A substrate-free layer, 1.05 nm thick, parallel to the (110) plane of Rh-Al compound RhAl (Pm$\bar{3}$m, No. 221) (5 layers of atoms, upper face decorated with ordered oxygen adatoms (8 nm⁻²), J ∥ [001], T = 300 K) was studied in DFT (r2SCAN) (remark: not checked against measurements), where its G$_{ball}$/W equals 8.31 G₀/nm, its specific ballistic conductance G$_{b}$/A equals 0.612 ×10¹⁵ S/m², its ballistic conductance per area normalized to the bulk value equals 1.30, its conductivity relative to bulk at the same constant relaxation time equals 0.921 and its G$_{bal}$/G$_{bal}$,clean along the same crystal direction equals 0.921.

Within DFT (r2SCAN), a free-standing 0.43 nm thick (110) film of Mo3Si (Pm-3n) (5 atomic layers, both faces Si-terminated, 300 K, current along [1-10]) (remark: not checked against measurements) is found to have a ballistic Landauer conductance per unit width at μ − E$_{F}$ = -0.2 eV of 5.43 G₀/nm, a ballistic Landauer conductance per unit width at μ − E$_{F}$ = -0.1 eV of 5.01 G₀/nm, a ballistic Landauer conductance per unit width at μ − E$_{F}$ = +0.1 eV of 3.39 G₀/nm and a ballistic Landauer conductance per unit width at μ − E$_{F}$ = +0.2 eV of 3.26 G₀/nm.

A free-standing 1.13 nm thick (110) film of CoSi2 (Fm-3m) (6 atomic layers, with 5 O atoms/nm² adsorbed in an ordered layer on the top face, 300 K, current along [001]) was studied in PBEsol on rescaled r2SCAN geometries (remark: not checked against measurements), where its G$_{ball}$/W equals 6.54 G₀/nm, its specific ballistic conductance G$_{b}$/A equals 0.449 ×10¹⁵ S/m², its ballistic conductance per area normalized to the bulk value equals 0.558, its conductivity relative to bulk at the same constant relaxation time equals 0.267 and its G$_{bal}$/G$_{bal}$,clean along the same crystal direction equals 1.17.

Within RPBE on rescaled r2SCAN geometries, a free-standing 1.38 nm thick (111) film of Al (Fm-3m) (6 atomic layers, 300 K, current along [10-1]) (remark: not checked against measurements) is found to have a G$_{ball}$/W of 24.5 G₀/nm, a specific ballistic conductance G$_{b}$/A of 1.35 ×10¹⁵ S/m², a ballistic conductance per area normalized to the bulk value of 0.934 and a conductivity relative to bulk at the same constant relaxation time of 0.778.

Within RPBE on rescaled r2SCAN geometries, a substrate-free layer, 0.89 nm thick, parallel to the (100) plane of Cu (Fm$\bar{3}$m, No. 225) (thickness 5 ML, temperature 300 K, current direction [001]) (remark: not checked against measurements) is found to have a G$_{ball}$/W of 11.5 G₀/nm, a specific ballistic conductance G$_{b}$/A of 0.967 ×10¹⁵ S/m², a ballistic conductance per area normalized to the bulk value of 0.920 and a conductivity relative to bulk at the same constant relaxation time of 0.884.

Within PBEsol + non-self-consistent spin-orbit coupling on rescaled r2SCAN geometries, a substrate-free layer, 1.81 nm thick, parallel to the (111) plane of Ta (Im$\bar{3}$m, No. 229) (thickness 19 ML, temperature 300 K, current direction [10$\bar{1}$]) (remark: not checked against measurements; functionals differ widely on its moments) is found to have a G$_{ball}$/W of 15.8 G₀/nm, a specific ballistic conductance G$_{b}$/A of 0.681 ×10¹⁵ S/m², a ballistic conductance per area normalized to the bulk value of 0.377 and a conductivity relative to bulk at the same constant relaxation time of 0.141.

Within PBEsol on rescaled r2SCAN geometries, a substrate-free layer, 0.99 nm thick, parallel to the (0001) plane of tungsten carbide WC (P$\bar{6}$m2, No. 187) (7 atomic layers, W-terminated on both sides, T = 300 K, transport along [1$\bar{1}$00]) (remark: not checked against measurements) is found to have a G$_{ball}$/W of 6.63 G₀/nm, a specific ballistic conductance G$_{b}$/A of 0.519 ×10¹⁵ S/m², a ballistic conductance per area normalized to the bulk value of 1.71 and a conductivity relative to bulk at the same constant relaxation time of 1.73.

Within RPBE on rescaled r2SCAN geometries, a substrate-free layer, 0.39 nm thick, parallel to the (100) plane of Ir (Fm$\bar{3}$m, No. 225) (thickness 2 ML, temperature 300 K, current direction [011]) (remark: not checked against measurements; the relaxation wasn't fully converged; functionals differ widely on its moments) is found to have a G$_{ball}$/W of 10.7 G₀/nm, a specific ballistic conductance G$_{b}$/A of 2.14 ×10¹⁵ S/m², a ballistic conductance per area normalized to the bulk value of 1.07, a conductivity relative to bulk at the same constant relaxation time of 0.725 and a majority-spin ballistic conductance fraction G$_{maj}$/(G$_{maj}$ + G$_{min}$) of 46 %.